DFT results

When Fe in place of Ti paired with a vacancy of O at the head-to-tail 90° domain wall on (101) in tetragonal PbTiO3 (charge +1, defect at (0.5, 0.5, 0.5) and (1, 0.5, 0.5) of the non-polar parent's cell, one defect per 89 Å² of wall) is calculated with r2SCAN on r2SCAN+rVV10 geometries (remark: not checked against measurements; the periodic cell distorts the wall's potential step; uncorrected for its images' field, which can attract the wall; a lower bound), the highest overall climb for the wall to pass the defect (easier direction) is 0.073 eV and the highest overall climb for the wall to pass the defect (harder direction) is 0.587 eV. We ran r2SCAN+rVV10 on F-doped tetragonal PbTiO3 (F on the O site at a head-to-tail 90° (101) domain wall) (DW area 89 Å² per defect, defect charge state +1, frac. coords. (0.5, 0, 0.5) in the nonpolar parent cell) (remark: not checked against measurements; the periodic cell distorts the wall's potential step; uncorrected for its images' field, which can attract the wall; a lower bound) and found that its highest overall climb for the wall to pass the defect (easier direction) is 0.117 eV and its highest overall climb for the wall to pass the defect (harder direction) is 0.190 eV. We ran HSE06 on r2SCAN+rVV10 geometries on Y substituting for Hf paired with an O vacancy at the 180° domain wall on (010) in polar orthorhombic (Pca2₁) HfO2 (tetragonal mode preserved across the wall, polar layers in registry, charge state +1, defect pair at (0, 0, 0) and (-0.25, -0.25, 0.25) in the nonpolar parent cell, 3-fold coordinated O site, one pair per 53 Å² of wall, wall motion with O remaining inside its cation tetrahedron) (remark: not checked against measurements; the wall slides freely from some places; only estimated from the clean wall's barrier; uncorrected for its images' field, which can attract the wall) and found that its highest overall climb for the wall to pass the defect (easier direction) is 1.380 eV and its highest overall climb for the wall to pass the defect (harder direction) is 1.452 eV. When an O vacancy at the 180° domain wall on (100) in polar orthorhombic (Pca2₁) Hf0.5Zr0.5O2 (same sign of tetragonal distortion in both domains, no polar-layer offset, cations layered along [001], defect of charge +2 at fractional coordinates (0.25, 0.25, 0.25) of the paraelectric parent, 4-coordinated oxygen site, wall area 51 Å² per defect, oxygen stays within its cation tetrahedron as the wall moves) is calculated with r2SCAN+rVV10 (remark: not checked against measurements; the periodic cell distorts the wall's potential step; the wall slides freely from some places; the fixed cell favours places midway through a step; depends on the cell's width; uncorrected for its images' field, which can attract the wall), the highest overall climb for the wall to pass the defect (easier direction) is 0.829 eV and the highest overall climb for the wall to pass the defect (harder direction) is 0.868 eV. When Sr substituting for Hf paired with an O vacancy at the 180° domain wall on (100) in polar orthorhombic (Pca2₁) HfO2 (with the tetragonal pattern reversed and the polar layers in register, charge 0, defect at (0, 0, 0) and (0.25, -0.25, 0.25) of the non-polar parent's cell, 3-fold O site, one defect per 51 Å² of wall, wall moving with oxygen crossing the cation plane) is calculated with HSE06 on r2SCAN+rVV10 geometries (remark: not checked against measurements; the wall slides freely from some places; the top may be too high, as the path runs back on itself), the highest overall climb for the wall to pass the defect (easier direction) is 1.544 eV and the highest overall climb for the wall to pass the defect (harder direction) is 1.556 eV. When a vacancy of O at the head-to-tail 90° domain wall on (101) in tetragonal PbTiO3 (DW area 89 Å² per defect, defect charge state +2, frac. coords. (0, 0.5, 0.5) in the nonpolar parent cell) is calculated with r2SCAN+rVV10 (remark: not checked against measurements; the periodic cell distorts the wall's potential step; uncorrected for its images' field, which can attract the wall; a lower bound), the highest overall climb for the wall to pass the defect (easier direction) is 0.107 eV and the highest overall climb for the wall to pass the defect (harder direction) is 0.373 eV. We ran HSE06 on r2SCAN+rVV10 geometries on Sc_Al–O_N pair at the 180° (21-30) domain wall in wurtzite AlN (IDB* structure, kink-kink separation 2.5 cells, kink-mediated wall motion using the existing kinks, charge q = +1, defect at (0.333, 0.667, 0) + (-0.333, 0.333, 0) in nonpolar-parent fractional coordinates, areal density 1/(82 Å²) on the wall) (remark: not checked against measurements; uncorrected for its images' field, which can attract the wall) and found that its highest overall climb for the wall to pass the defect (easier direction) is 1.251 eV and its highest overall climb for the wall to pass the defect (harder direction) is 1.252 eV. When wurtzite GaN with a pair of Sc atoms on Ga sites at the 180° domain wall on (21-30) (IDB* structure, kink-kink separation 2.5 cells, kink-mediated wall motion using the existing kinks, charge q = 0, defect at (0.333, 0.667, 0) + (-0.667, -0.333, 0) in nonpolar-parent fractional coordinates, areal density 1/(87 Å²) on the wall) is calculated with r2SCAN on r2SCAN+rVV10 geometries (remark: not checked against measurements), the highest overall climb for the wall to pass the defect (easier direction) is 1.243 eV, the highest overall climb for the wall to pass the defect (harder direction) is 1.243 eV and the barrier for the same area of wall without the defect is 1.135 eV. We ran LDA on r2SCAN+rVV10 geometries on La substituting for Zr paired with an O vacancy at the 180° domain wall on (100) in polar orthorhombic (Pca2₁) ZrO2 (with the tetragonal pattern reversed and the polar layers in register, charge +1, defect at (0, 0, 0) and (0.25, -0.25, -0.25) of the non-polar parent's cell, 3-fold O site, one defect per 51 Å² of wall, wall moving with oxygen crossing the cation plane) (remark: not checked against measurements; the wall slides freely from some places; uncorrected for its images' field, which can attract the wall) and found that its highest overall climb for the wall to pass the defect (easier direction) is 0.963 eV and its highest overall climb for the wall to pass the defect (harder direction) is 1.166 eV. We ran r2SCAN+rVV10 on Al in place of Hf paired with a vacancy of O at the 180° domain wall on (100) in polar orthorhombic (Pca21) HfO2 (with the tetragonal pattern kept and the polar layers in register, charge +1, defect at (0, 0, 0) and (0.25, -0.25, -0.25) of the non-polar parent's cell, 3-fold O site, one defect per 51 Å² of wall, wall moving with oxygen staying in its cation tetrahedron) (remark: not checked against measurements; the wall slides freely from some places; the fixed cell favours places midway through a step; depends on the cell's width; uncorrected for its images' field, which can attract the wall) and found that its highest overall climb for the wall to pass the defect (easier direction) is 0.665 eV and its highest overall climb for the wall to pass the defect (harder direction) is 1.081 eV. We ran PBEsol on r2SCAN+rVV10 geometries on Al substituting for Hf paired with an O vacancy at the 180° domain wall on (010) in polar orthorhombic (Pca2₁) Hf0.5Zr0.5O2 (tetragonal pattern: kept, polar layers: in register, cation order: alternating planes along c, defect charge: +1, positions in nonpolar parent cell: (0, 0, 0) and (-0.25, -0.25, 0.25), O site coordination: 3, wall area per defect: 53 Å², wall motion path: O stays in its cation tetrahedron) (remark: not checked against measurements; the wall slides freely from some places; only estimated from the clean wall's barrier; uncorrected for its images' field, which can attract the wall) and found that its highest overall climb for the wall to pass the defect (easier direction) is 1.213 eV and its highest overall climb for the wall to pass the defect (harder direction) is 1.285 eV. We ran LDA on r2SCAN+rVV10 geometries on substitutional N_O defect at the (010) 180° domain wall of Pca2_1 Hf0.5Zr0.5O2 (same sign of tetragonal distortion in both domains, no polar-layer offset, cations layered along [001], defect of charge -1 at fractional coordinates (0.25, 0.75, 0.25) of the paraelectric parent, 3-coordinated oxygen site, wall area 53 Å² per defect, oxygen stays within its cation tetrahedron as the wall moves) (remark: not checked against measurements; the wall slides freely from some places; uncorrected for its images' field, which can attract the wall) and found that its highest overall climb for the wall to pass the defect (easier direction) is 0.463 eV and its highest overall climb for the wall to pass the defect (harder direction) is 0.477 eV. When wurtzite AlN with a pair of Sc atoms on Al sites at the 180° domain wall on (21-30) (IDB* structure, kink-kink separation 2.5 cells, kink-mediated wall motion using the existing kinks, charge q = 0, defect at (0.333, 0.667, 0) + (-0.667, -0.333, 0) in nonpolar-parent fractional coordinates, areal density 1/(123 Å²) on the wall) is calculated with LDA on r2SCAN+rVV10 geometries (remark: not checked against measurements), the highest overall climb for the wall to pass the defect (easier direction) is 1.522 eV, the highest overall climb for the wall to pass the defect (harder direction) is 1.531 eV and the barrier for the same area of wall without the defect is 1.448 eV. When La in place of Hf paired with a vacancy of O at the 180° domain wall on (100) in polar orthorhombic (Pca21) HfO2 (with the tetragonal pattern reversed and the polar layers in register, charge +1, defect at (0, 0, 0) and (0.25, -0.25, -0.25) of the non-polar parent's cell, 3-fold O site, one defect per 51 Å² of wall, wall moving with oxygen crossing the cation plane) is calculated with LDA on r2SCAN+rVV10 geometries (remark: not checked against measurements; the wall slides freely from some places; uncorrected for its images' field, which can attract the wall), the highest overall climb for the wall to pass the defect (easier direction) is 1.067 eV and the highest overall climb for the wall to pass the defect (harder direction) is 1.361 eV. When Si_Hf at the head-to-tail 90° (011) DW in o-Hf0.5Zr0.5O2 (Pca21) (a twin that exchanges b and c, by the operation (a,c,b), cations ordered in planes that alternate along a, charge 0, defect at (0, 0, 0) of the non-polar parent's cell, one defect per 75 Å² of wall, wall moving with oxygen staying in its cation tetrahedron) is calculated with r2SCAN on r2SCAN+rVV10 geometries (remark: not checked against measurements; the wall slides freely from some places; only estimated from the clean wall's barrier), the highest overall climb for the wall to pass the defect (easier direction) is 0.656 eV and the highest overall climb for the wall to pass the defect (harder direction) is 0.657 eV. We ran r2SCAN+rVV10 on Y substituting for Zr paired with an O vacancy at the 180° domain wall on (010) in polar orthorhombic (Pca2₁) ZrO2 (tetragonal mode preserved across the wall, polar layers in registry, charge state +1, defect pair at (0, 0, 0) and (0.25, -0.25, 0.25) in the nonpolar parent cell, 3-fold coordinated O site, one pair per 54 Å² of wall, wall motion with O remaining inside its cation tetrahedron) (remark: not checked against measurements; the defect's form is only metastable; the wall slides freely from some places; uncorrected for its images' field, which can attract the wall) and found that its highest overall climb for the wall to pass the defect (easier direction) is 0.549 eV and its highest overall climb for the wall to pass the defect (harder direction) is 0.597 eV. When a vacancy of O at the 180° domain wall on (100) in polar orthorhombic (Pca21) HfO2 (with the tetragonal pattern kept and the polar layers in register, charge +2, defect at (0.25, 0.75, 0.25) of the non-polar parent's cell, 3-fold O site, one defect per 51 Å² of wall, wall moving with oxygen staying in its cation tetrahedron) is calculated with PBEsol on r2SCAN+rVV10 geometries (remark: not checked against measurements; the defect changes its form as the wall passes; a layer can be half reversed, so the wall's places are only nominal; the wall slides freely from some places; the fixed cell favours places midway through a step; depends on the cell's width; a well on the path isn't counted; uncorrected for its images' field, which can attract the wall), the highest overall climb for the wall to pass the defect (easier direction) is 0.886 eV and the highest overall climb for the wall to pass the defect (harder direction) is 0.893 eV.